* Ti2CrCoPt2Al2 (Pmmm), -0.75% uniaxial strain along [100]: PBEsol+DMFT largest lasting moment of a d shell in the paramagnet 0.516 μB, largest instantaneous moment of a d shell 1.855 μB, mass enhancement of the quasiparticles 1.555
* Co5Al (P-62m), at 4 GPa: PBEsol+DMFT largest lasting moment of a d shell in the paramagnet 0.575 μB, largest instantaneous moment of a d shell 1.520 μB, mass enhancement of the quasiparticles 1.885
* orthorhombic VIr₂Co (Pmmn, #59): PBEsol+DMFT largest lasting moment of a d shell in the paramagnet 0.298 μB, largest instantaneous moment of a d shell 1.806 μB, mass enhancement of the quasiparticles 1.286
* tetragonal NbCoSe₂ (P-4m2, #115): PBEsol+DMFT largest lasting moment of a d shell in the paramagnet 0.457 μB, largest instantaneous moment of a d shell 1.707 μB, mass enhancement of the quasiparticles 1.576
* Ti2GaC MAX phase (P63/mmc), -1.2% uniaxial strain along [0001]: PBEsol+DMFT largest lasting moment of a d shell in the paramagnet 0.093 μB, largest instantaneous moment of a d shell 1.548 μB, mass enhancement of the quasiparticles 1.107
* orthorhombic RbNaMnF₅ (Pmmm, #47): PBEsol+DMFT largest lasting moment of a d shell in the paramagnet 3.910 μB, largest instantaneous moment of a d shell 3.961 μB
* trigonal WMo₂O₈ (P-3m1, #164), (001)-plane biaxial strain: +3%, cell clamped out of plane: PBEsol+DMFT largest lasting moment of a d shell in the paramagnet 0.124 μB, largest instantaneous moment of a d shell 1.594 μB, mass enhancement of the quasiparticles 1.071
* cubic CrAl (Pm-3m, #221): PBEsol+DMFT largest lasting moment of a d shell in the paramagnet 2.738 μB, largest instantaneous moment of a d shell 3.167 μB
* Mo2CoPt2CuAl2 (P-4m2): PBEsol+DMFT largest lasting moment of a d shell in the paramagnet 0.483 μB, largest instantaneous moment of a d shell 1.862 μB, mass enhancement of the quasiparticles 1.384
* monoclinic Co₅Fe₂ (C2/m, #12): PBEsol+DMFT largest lasting moment of a d shell in the paramagnet 1.554 μB, largest instantaneous moment of a d shell 2.275 μB, mass enhancement of the quasiparticles 2.508
* tetragonal SrCuO₂ (P4/mmm, #123), same cell size and shape as SrAgO₂: PBEsol+DMFT largest lasting moment of a d shell in the paramagnet 0.040 μB, largest instantaneous moment of a d shell 0.541 μB, mass enhancement of the quasiparticles 1.039
* tetragonal Zr₄MoIr₃ (I4/mmm, #139): PBEsol+DMFT largest lasting moment of a d shell in the paramagnet 0.030 μB, largest instantaneous moment of a d shell 1.659 μB, mass enhancement of the quasiparticles 1.011
* anti-CdI2-type Ti₂O, -3% [1-100] uniaxial strain, lateral dimensions fixed: PBEsol+DMFT largest lasting moment of a d shell in the paramagnet 0.040 μB, largest instantaneous moment of a d shell 1.574 μB, mass enhancement of the quasiparticles 1.212
* monoclinic CoPdAu₂Sn₄ (C2/m, #12), ε_biax = -2.4% in the (100) plane: PBEsol+DMFT largest lasting moment of a d shell in the paramagnet 0.305 μB, largest instantaneous moment of a d shell 1.369 μB, mass enhancement of the quasiparticles 1.255
* orthorhombic K₂PdO₂ (Immm, #71): PBEsol+DMFT largest lasting moment of a d shell in the paramagnet 0.024 μB, largest instantaneous moment of a d shell 0.830 μB
* L10 PtFe: PBEsol+DMFT (remark: not the ground state) largest lasting moment of a d shell in the paramagnet 2.540 μB, largest instantaneous moment of a d shell 2.785 μB
* tetragonal Zr₃Pd₄P₄ (I-42m, #121): PBEsol+DMFT largest lasting moment of a d shell in the paramagnet 0.016 μB, largest instantaneous moment of a d shell 0.756 μB, mass enhancement of the quasiparticles 1.012
* orthorhombic NbMoSi (Pnma, #62), at 15 GPa: PBEsol+DMFT largest lasting moment of a d shell in the paramagnet 0.093 μB, largest instantaneous moment of a d shell 1.716 μB, mass enhancement of the quasiparticles 1.105
* tetragonal La₂MnCo₃As₄ (P-4m2, #115): PBEsol+DMFT largest lasting moment of a d shell in the paramagnet 3.357 μB, largest instantaneous moment of a d shell 3.542 μB
* Ti2Zn3Al3 (Pmmm): PBEsol+DMFT largest lasting moment of a d shell in the paramagnet 0.159 μB, largest instantaneous moment of a d shell 1.699 μB, mass enhancement of the quasiparticles 1.151
* hexagonal BaRh₃Ni₂ (P6/mmm, #191): PBEsol+DMFT largest lasting moment of a d shell in the paramagnet 0.219 μB, largest instantaneous moment of a d shell 1.200 μB, mass enhancement of the quasiparticles 1.543
* tetragonal Ti₄O₅ (I4/m, #87), +1% uniaxial strain parallel to [001]: PBEsol+DMFT largest lasting moment of a d shell in the paramagnet 0.173 μB, largest instantaneous moment of a d shell 1.436 μB, mass enhancement of the quasiparticles 1.365
* monoclinic Ni₂Ru (P2/m, #10): PBEsol+DMFT largest lasting moment of a d shell in the paramagnet 0.266 μB, largest instantaneous moment of a d shell 1.573 μB, mass enhancement of the quasiparticles 1.624
* tetragonal Ti₄CrS₄ (I4/m, #87), same cell size and shape as V₄CrS₄: PBEsol+DMFT largest lasting moment of a d shell in the paramagnet 0.131 μB, largest instantaneous moment of a d shell 1.688 μB, mass enhancement of the quasiparticles 1.159